Calculated properties

formula; symmetry; theory; remark; E_f [eV atom⁻¹]
InPS₃Se; P1, No. 1; revTPSS; doubtful: it includes the strain energy of another functional's geometry; -0.34
BaCaLa₂Cu; P4/mmm, No. 123; PBEsol; -; 0.11
LaPtPdAu; Pmmm; PET-OMAD-S (machine-learned potential); -; -0.65
Ba2YSbO6; R-3; HSE06; doubtful: it includes the strain energy of another functional's geometry; -2.82
Rb₃TlCl₄; I4/mmm, No. 139; PBEsol; -; -1.74
Mg₄SiGeO₈; P3m1, No. 156; SCAN+rVV10; -; -2.87
Au₄TeSe₅; I4/m, No. 87; WC; doubtful: it includes the strain energy of another functional's geometry; 0.02
W₂MoS₅Se; Cm, No. 8; LDA; doubtful: it includes the strain energy of another functional's geometry; -0.99
TiCuB; P-3m1; r2SCAN+rVV10; -; -0.46
Ag₃AuInSn; P3m1, No. 156; PBEsol; -; 0.00
Zn2SnSiBiAs3; P1; LDA; doubtful: it includes the strain energy of another functional's geometry; -0.04
Sr4Te3; R-3m; r²SCAN; -; -1.70